Calculated properties

crystal & symmetry & case & theory & remark & result \\
\hline
PdAu2Sn2Sb2 & C2/m & (110) surface, 11.8 Å film & r²SCAN+SOC & - & near-Fermi-level density of states (DOS, window half-width ≈ 0.2 eV) 0.355 states/eV per atom \\
Ni2CuSb & #225 & - & DFT (LDA) & - & near-Fermi-level density of states (DOS, window half-width ≈ 0.2 eV) 0.502 states/eV per atom; ⟨v_F⟩ 6.257 10⁵ m/s \\
β-Nb2C(11-20) slab & - & film 5.4 angstroms in thickness & DFT (PBEsol) & - & near-Fermi-level density of states (DOS, window half-width ≈ 0.2 eV) 1.076 states/eV per atom \\
RuPt8(110) slab & #139 & film 11.7 angstroms in thickness & r²SCAN+SOC & - & near-Fermi-level density of states (DOS, window half-width ≈ 0.2 eV) 1.535 states/eV per atom \\
Sc2ZrN3(001) slab & #71 & film 14.3 angstroms in thickness & MS-B86bl & - & near-Fermi-level density of states (DOS, window half-width ≈ 0.2 eV) 0.281 states/eV per atom \\
LaCuIn2(110) slab & #63 & film 8.3 angstroms in thickness & DFT (r2SCAN) & - & near-Fermi-level density of states (DOS, window half-width ≈ 0.2 eV) 0.739 states/eV per atom \\
MgIn2 & C2/c & (001) surface, 20.6 Å film & DFT (PBEsol) & - & near-Fermi-level density of states (DOS, window half-width ≈ 0.2 eV) 0.388 states/eV per atom \\
CsRbO2Cl & Cm & (010) surface, 7.3 Å film & DFT (r2SCAN) & doubtful: the cells may differ in a second way, such as a distortion that only some of them made, so their differences needn't come from the stated change & near-Fermi-level density of states (DOS, window half-width ≈ 0.2 eV) 1.085 states/eV per atom \\